Simulation summary

r2SCAN+rVV10 run on Ba1 Cd2 P2 (No. 164) finished: E_f = -0.8 eV atom⁻¹